Computed values

oxygen vacancy in amorphous In–Ga–Zn–O (In:Ga:Zn = 1:3:2), realization no. 8 of the 168-atom cell; HSE06 + transition-state theory with r2SCAN prefactors (remark: a learned potential made the glass; not checked against measurements); activation energy of the defect's diffusivity (charge +2, 100 to 400 °C) 1.56 eV; log10 of the diffusivity's Arrhenius prefactor in cm²/s (charge +2, 100 to 400 °C) -1.2
AsH(SiH₃)⁺ (rearranged) + H + 2e⁻ channel in the electron ionization of gas-phase AsH₂(SiH₃); ωB97M-V//ωB97X-D3(BJ) (remark: not checked against measurements); thermochemical threshold energy at 0 K 11.11 eV
amorphous InGaZnO4 of low density (5.53 g/cm³), Ga atom (neighbours O at 1.81, 1.82 and 1.83 Å; nearest metal Ga at 2.64 Å; 2.44 Å from the defect) at an O vacancy holding one H (charge 0; as H on metal; the missing O was bonded to 1 In and 2 Ga; nearest metals Ga at 1.6 Å, In at 2.1 Å, Ga at 2.4 Å, In at 3.5 Å and Zn at 3.5 Å); LAK on r2SCAN geometries (remark: not checked against measurements; a learned potential made the glass; the isotropic part lacks core polarization; this form is never the stable one in HSE06); isotropic ⁶⁹Ga hyperfine coupling 378 MHz; principal ⁶⁹Ga hyperfine value (smallest in size) 326 MHz; principal ⁶⁹Ga hyperfine value (middle in size) 330 MHz; principal ⁶⁹Ga hyperfine value (largest in size) 478 MHz
otherwise H-covered Ge(001)-2×1, with its top layer of Si, cell's unreacted Si-H bonds (14, held in place) around the step Cl* + H* → HCl(g) (with both atoms from the first of two neighbouring top atoms that aren't dimerised (SiH-Cl and SiH-H); each site atom also has an outer H), supercell cross-section 2.6 nm²; PBEsol Born charges (remark: not checked against measurements; the product may have lower forms; rough, from few k-points); summed infrared intensity of their stretches (after the step, field normal to the surface) 210 km/mol
amorphous indium gallium zinc oxide with an atomic ratio of In:Ga:Zn = 3:1:2, In atom (bonded to 6 O; to 5 O without the defect; 3.91 Å from the defect) at interstitial H (charge -1; as H on metal; nearest metals Ga at 1.6 Å, In at 2.2 Å, Zn at 3.2 Å, Zn at 3.3 Å and Zn at 3.3 Å); LAK on r2SCAN geometries (remark: such values missed their lab check, which had only other elements; a learned potential made the glass; usually not the lowest form at this charge); quadrupole coupling C_Q of ¹¹⁵In -188 MHz
gas-phase reaction CH3N(CH3)CH2CHNCH3 → HN(CH3)2 + CH3NCCH2; optB88-vdW//PBE0-D3(BJ) (remark: not checked against measurements); reaction enthalpy at 298 K 83.7 kJ/mol
amorphous indium gallium zinc oxide with an atomic ratio of In:Ga:Zn = 1:2:1, O atom (bonded to 1 Ga and 2 Zn; to 1 Ga and 3 Zn without the defect; 3.81 Å from the defect) at an O vacancy (charge +2; the missing O was bonded to 3 Ga; nearest metals Ga at 2.0 Å, Ga at 2.1 Å, Ga at 2.2 Å, Zn at 2.7 Å and Zn at 3.1 Å); r2SCAN (remark: not checked against measurements; a learned potential made the glass; without the cell's charged background, about 0.2 eV higher per unit of positive charge; with the core hole its sign may differ); initial-state O 1s binding-energy shift (relative to its element's mean in the defect-free film) -0.67 eV; initial-state O 1s binding-energy shift (relative to the same atom without the defect) -0.29 eV
aluminium arsenide, Co incorporated on the Al sublattice, 1 × 10^20 defects per cm^3, each with charge -1 and 3 unpaired electrons, no phonon scattering by free carriers; r2SCAN + T-matrix and Boltzmann transport (remark: this method missed its lab check on dopants that give free carriers; the defect's scattering is probably a little low; leaves out scattering by the defect's spin or reorientation); mean phonon-defect scattering rate from the force-constant change alone (0.5 THz) 0.0042 ns⁻¹; mean phonon-defect scattering rate from the force-constant change alone (1 THz) 0.075 ns⁻¹; mean phonon-defect scattering rate from the force-constant change alone (1.5 THz) 0.43 ns⁻¹; mean phonon-defect scattering rate from the force-constant change alone (2 THz) 1.7 ns⁻¹; mean phonon-defect scattering rate from the force-constant change alone (3 THz) 8.6 ns⁻¹; mean phonon-defect scattering rate from the force-constant change alone (4 THz) 12 ns⁻¹
otherwise unpassivated Si(001)-(2×1), reaction SiHCl2* → SiCl2* + H* (decomposition of an adsorbed fragment; the group's H moves to a surface Si atom that is three or more bonds from its site, and its Si atom bonds to a surface Si atom that is two bonds from its site) at the two atoms of one dimer (Si-SiHCl2 and Si-H), periodic surface cell, 2.36 nm²; transition-state theory on HSE06-D3(BJ)//r2SCAN+rVV10 (remark: r2SCAN+rVV10 missed its lab check on barriers; a lower path may exist); log10 of the rate constant of crossing the barrier in s⁻¹ (from the start of the path, 400 °C) 0.6; log10 of the rate constant of crossing the barrier in s⁻¹ (from the start of the path, 600 °C) 3.3; log10 of the rate constant of crossing the barrier in s⁻¹ (from the start of the path, 800 °C) 4.9; log10 of the rate constant of crossing the barrier in s⁻¹ (from the start of the path, 1000 °C) 6.1
amorphous indium gallium zinc oxide with an atomic ratio of In:Ga:Zn = 10:1:1, In atom (bonded to 5 O; 3.31 Å from the defect) at an O vacancy holding one H (charge +1; as H on metal; the missing O was bonded to 3 In and 1 Zn; nearest metals In at 2.1 Å, In at 2.2 Å, Zn at 2.4 Å, In at 2.8 Å and In at 3.4 Å); LAK on r2SCAN geometries (remark: such values missed their lab check, which had only other elements; a learned potential made the glass); quadrupole coupling C_Q of ¹¹⁵In 300 MHz
CH4 adsorbed on hydroxylated β-Ga2O3(010), with 5.8 terminal OH and 5.8 bridging OH per nm², coverage 0.73 per nm², intact; r2SCAN+rVV10; shortest nonbonded distance from adsorbate C to surface Ga 3.41 Å; largest change in C-H bond length on adsorption 0.004 Å
gas-phase ligand-exchange reaction RhF₆ + BH₃ → RhHF₅ + BH₂F; PBE0-D3(BJ)//ωB97X-D3(BJ) (remark: not checked against measurements; a species has a lower, rearranged form); reaction enthalpy at 298 K -205.4 kJ/mol